DFT results

[r2SCAN+D3(BJ)] SnPtS3Te [Cm, #8], Te_Sn^{×} (site 2 of 2), 24-atom cell: average DOS within approximately ±0.4 eV of the Fermi level = 0.123 states/eV per atom
[r2SCAN+D3(BJ)] SrPtPoO6(11-20) [P312, #149], 8.1 Å film: E_vac − E_VBM = 5.97 eV
[rVV10] Tl2ZrBr6 [R-3, #148], freestanding sheet, 1 layer: E_vac − E_VBM = 6.75 eV
[MACE-MPA-0 (machine-learned potential)] LaYFe2CGe2 [Cm, #8], V_C^{×}, 28-atom cell, from the pure elements: energy of formation = 1.67 eV
[optPBE-vdW] PrLiIn5 [P4/mmm]: average DOS within approximately ±0.4 eV of the Fermi level = 0.932 states/eV per atom, spin polarization around the Fermi energy = 53.11 %, max. atomic spin moment ms = 2.077 μ_B
[DFT-HSE06] MgCd2HgTe4 [Pm, #6], Mg_i^{×}, 32-atom cell, from the pure elements: energy of formation = -0.26 eV
[DFT-r2SCAN] BaIrNiSi2 [I-4m2], (100) surface, 4.0 Å film: surface energy per unit area = 1.27 J/m²
[DFT-PBEsol] HfZr3Ti4N8 [R3m, #160]: average DOS within approximately ±0.4 eV of the Fermi level = 0.372 states/eV per atom